First-principles data

1. orthorhombic Ba₄MgSi₂N₆ (Fddd, No. 70), silicon vacancy: DFT-HSE06 transition level above valence band (0/-1) 1.86 eV, transition level below conduction band (0/-1) 0.69 eV
2. CoRh4Zn2Ge (P4/mmm): r²SCAN+SOC magnetic anisotropy constant 0.49 MJ/m³, magnetic anisotropy energy 0.32 meV per magnetic atom, magnetic anisotropy field 3.3 T, magnetic hardness parameter 2.08, bound on the energy product 28 kJ/m³
3. amorphous Zn₂₀Sn₂₀O₆₀, cobalt in an interstitial position, site-averaged, E_F at VBM, μ_Co from fcc Co: DFT-r2SCAN (remark: the same calculation in HSE06 failed its lab check; a learned potential made the glass) formation energy (charge +4) -2.66 eV, formation energy (charge +3) -3.01 eV, formation energy (charge +2) -2.46 eV
4. rhombohedral IrF₃ (R3̄c, No. 167), iridium-site vanadium, in the growth environment that most promotes this defect: r²SCAN with HSE06 band edges (remark: further charges may be stable) formation energy with Fermi level at valence band top (charge +2) 0.29 eV, formation energy with Fermi level at valence band top (charge 0) 0.40 eV
5. tetragonal Ag₄AuF (P4/mmm, No. 123): DFT-r2SCAN daylight through a 10 nm film 54 %
6. Pr3OsO7 (Cmcm), 189Os Mössbauer spectrum: DFT-r2SCAN quadrupole coupling (Os) 13.21 mm/s, field gradient Vzz (Os) 18.5 ×10²¹ V/m², field gradient's asymmetry (Os) 0.23
7. rhombohedral Rb₂K₂HgSb₂ (R3̄m, No. 166): r²SCAN+rVV10 field gradient Vzz (Hg) -65.9 ×10²¹ V/m², field gradient's asymmetry (Hg) 0.00, quadrupole coupling size (Hg) 617 MHz, highest NQR line (Hg) 308 MHz
8. KAg2ReBr8 (P-1): r²SCAN+rVV10 shifted to the HSE06 gap direct absorption at 589 nm 6.8 per μm